Sr$_{4}$Ca$_{4}$Mg (I4/mmm) | r²SCAN | energy of formation: 0.03 eV/atom
ErRhSn (P$\bar{6}$2m) | r²SCAN | nearest neighbours (Rh–Sn): 2.73 Å | nearest neighbours (Er–Rh): 2.96 Å
Gd$_{2}$I$_{5}$ (P2$_{1}$/m) | r²SCAN+rVV10 | magnetisation: 0.67 T
Pr8CoGa3 (P63mc) | r²SCAN | electrons per atom (filled shells, Pr 5d): 2.2 | band centre from the Fermi level (filled shells, Pr 5d): -1.51 eV | electrons per atom (filled shells, Co 3d): 7.8 | band centre from the Fermi level (filled shells, Co 3d): -1.95 eV | electrons per atom (filled shells, Ga 4s): 1.2 | band centre from the Fermi level (filled shells, Ga 4s): -6.05 eV